Computed values

1. beta-pyrochlore RbOs2O6: a calculation of the electrons' pair interaction (RPA screening on LDA's bands, with Morel-Anderson retardation) Morel–Anderson pseudopotential for 25 meV phonons 0.07
2. P2_12_12_1 BaSiO3(001)/P4/nmm PbClF(001) stack: r²SCAN+rVV10 interfacial work of separation 0.369 J m⁻², shortest nearest-neighbour distance across the interface 2.23 Å
3. tetragonal LaRh2As2 in P4/nmm: r2SCAN mean atomic volume 18.6 Å3/atom
4. I4/mmm Gd2BiO2(101) on Pnma BaSi2O5(100): r²SCAN+rVV10 shortest nearest-neighbour distance across the interface 2.44 Å, interfacial dipole energy 1.50 eV
5. tetragonal ZrCu2Al5 in I4/mmm: r2SCAN work of adhesion at the interface with Al(111) calculated with the r2SCAN functional 1.85 J m⁻², r2SCAN interface energy with Al(111) 0.25 J m⁻², Wad/W_coh with Al(111) (r2SCAN) 0.983
6. P-3m1 Er2O2Se(01-11)/P4_2/mnm SnO2(101) stack: r²SCAN+rVV10 interfacial work of separation 1.92 J m⁻², shortest nearest-neighbour distance across the interface 2.09 Å, interfacial dipole energy -1.18 eV
7. AlGaSb (Al fraction 0.9375)/InGaSb (In fraction 0.25) heterostructure on InAs(001): HSE06+SOC conduction band offset ΔEc (positive if lower in Al0.9375Ga0.0625Sb) -0.489 eV, valence band offset ΔEv (positive if lower in In0.25Ga0.75Sb) -0.487 eV, calculated bandgap of Al0.9375Ga0.0625Sb 1.39 eV, calculated bandgap of In0.25Ga0.75Sb 0.411 eV
8. Pnma PdSi(011)/Cmc2_1 Si2N2O(100) contact: r²SCAN+rVV10 with HSE06 band edges (remark: this method failed a lab check: a barrier's change between two metals on one substrate) Schottky barrier height for electrons 4.02 eV, Schottky barrier height for holes 2.64 eV
9. Cmcm NaAlF4(010) on R-3m GeSb2Te4(0001): r²SCAN+rVV10 with HSE06 band edges valence band offset ΔEv (positive if lower in GeSb2Te4) -5.27 eV, conduction band offset ΔEc (positive if lower in GeSb2Te4) 3.79 eV
10. I-42m Cu2HgSiTe4(110) on top of Fm-3m SrF2(111): r²SCAN+rVV10 with HSE06 band edges valence band offset ΔEv (positive if lower in SrF2) 5.09 eV, conduction band offset ΔEc (positive if lower in SrF2) -3.29 eV
11. a-HfO2 covered by Cr3Zr: r2SCAN (remark: a learned potential made the glass) work function of the separated electrode 3.49 eV, unrelaxed interfacial separation energy per unit area 3.31 J m⁻²
12. P-3m1 Ta2C(0001)/P4/nmm NaMgAs(001) stack, lattice match 2: r²SCAN+rVV10 (remark: this method failed a lab check: work of separation) interfacial work of separation 0.738 J m⁻²
13. I41md NbAs(103) on P41212 TeO2(110), fit 3: r²SCAN+rVV10 shortest nearest-neighbour distance across the interface 1.77 Å, interfacial dipole energy 1.02 eV
14. Pm-3n Mo3Ge(100)/P4_2/mnm MgF2(110) stack: r²SCAN+rVV10 shortest nearest-neighbour distance across the interface 2.25 Å, interfacial dipole energy 0.0477 eV
15. I-42m Cu2CdGeTe4(110)/R-3m KPrTe2(10-11) stack: r²SCAN+rVV10 interfacial work of separation 0.538 J m⁻², shortest nearest-neighbour distance across the interface 2.47 Å, interfacial dipole energy 1.34 eV
16. Fm-3m HoAs(100)/Fddd Sc2Te3(001) stack: r²SCAN+rVV10 (remark: this method failed a lab check: work of separation) interfacial work of separation 0.633 J m⁻²
17. Fm-3m Al(100) on P-4m2 CdZnTe2(100) [zincblende (110)], fit 3: r²SCAN+rVV10 with HSE06 band edges (remark: this method failed a lab check: a barrier's change between two metals on one substrate) Schottky barrier height for electrons 0.698 eV, Schottky barrier height for holes 0.831 eV
18. F-43m ZnS(110) on top of P6_3/mmc LiO(0001), lattice match 2: r²SCAN+rVV10 with HSE06 band edges valence band offset ΔEv (positive if lower in LiO) -0.631 eV, conduction band offset ΔEc (positive if lower in LiO) -1.59 eV
19. Pmn21 AgCu2PS4(010) on P4mm PbTiO3(100): r²SCAN+rVV10 with HSE06 band edges valence band offset ΔEv (positive if lower in PbTiO3) 0.586 eV, conduction band offset ΔEc (positive if lower in PbTiO3) 0.222 eV
20. I41/amd Sn(100) on P42/mnm V8N(210), fit 4: r²SCAN+rVV10 interfacial work of separation 3.47 J m⁻², shortest nearest-neighbour distance across the interface 2.76 Å, work function difference (Sn minus V8N) -0.0443 eV
21. Tl(0001)–rock salt-type LiF(001) interface: r²SCAN+rVV10 with HSE06 band edges Schottky barrier height for electrons 5.72 eV
22. I4_1/amd YSi2(001)/Fm-3m CaS(100) contact, lattice match 2: r²SCAN+rVV10 with HSE06 band edges (remark: this method failed a lab check: a barrier's change between two metals on one substrate) Schottky barrier height for electrons 1.52 eV, Schottky barrier height for holes 1.87 eV
23. C2/m CuAl(001)/P6/mmm YGa2(0001) stack: r²SCAN+rVV10 interfacial work of separation 2.91 J m⁻², shortest nearest-neighbour distance across the interface 2.58 Å, work function difference (CuAl minus YGa2) 0.722 eV
24. a-HfO2 covered by Nb3Ba: r²SCAN with HSE06 band edges (remark: a learned potential made the glass; doubtful) Schottky barrier height for holes 4.60 eV